Calculated properties

rev-vdW-DF2 predicts that an ordered monolayer of the thiol C18H38S (R-SH → RS* + H*, R = octadecyl, H* on a surface anion) on unfunctionalized RuO2(110) (grafting density 5.1 molecules/nm², 2 per simulation cell) (remark: not checked against measurements; r2SCAN+rVV10's magnetism here may be an artefact) has a substrate work function before coating of 5.68 eV.
optB88-vdW on rev-vdW-DF2 geometries predicts that an ordered monolayer of the carboxylic acid C9H18O2 (R-COOH → RCOO* + ½ H2, R = octyl) on bare Nb(110) (4.34 molecules per nm², 1 per cell) (remark: not checked against measurements; noisy by about 0.05 eV) has a substrate work function before coating of 4.71 eV.
optB88-vdW on rev-vdW-DF2 geometries predicts that an ordered monolayer of the thiol C10H5F17S (R-SH → RS* + ½ H2, R = 1H,1H,2H,2H-perfluorodecyl) on bare Ir(111) (3.14 molecules per nm², 2 per cell) (remark: not checked against measurements; noisy by about 0.05 eV) has a substrate work function before coating of 5.78 eV.
optB88-vdW on rev-vdW-DF2 geometries gives an ordered monolayer of the amine C4H11N (R-NH2 → RNH2*, R = butyl) on β-Mo2N, clean (001) surface (grafting density 5.54 molecules/nm², 1 per simulation cell) (remark: not checked against measurements; r2SCAN+rVV10's magnetism here may be an artefact; noisy by about 0.05 eV) a substrate work function before coating of 4.15 eV.